Calculated properties

| crystal | case | theory | remark | Arrhenius activation energy of the reaction from the adsorbed state (250 °C) [eV] | log10 of the prefactor of the reaction from the adsorbed state in s⁻¹ (250 °C) | log10 of the rate constant of the reaction from the adsorbed state in s⁻¹ (250 °C) | log10 of the reverse rate constant in s⁻¹ (250 °C) | log10 of the forward rate per site in s⁻¹, ignoring the reverse reaction (250 °C) |
|---|---|---|---|---|---|---|---|---|
| methyl-functionalized amorphous SiO2 (model of SiOCH) with 2.8 Si-CH3/nm² and 1.4 OH/nm² | reaction O-H* + Ru(tmm)(CO)3 → O-Ru(CO)3(tmm·H)* (Ru(tmm)(CO)3 = tricarbonyl(trimethylenemethane)ruthenium), A = 1.45 nm², P = 10 Pa | transition-state theory on r2SCAN+rVV10 | this method missed its lab check on sticking probabilities; one patch of a glass that a learned potential made; the saddle may be that of another motion; the slab may have a lower form | 1.05 | 13.0 | 2.9 | 1.4 | -5.6 |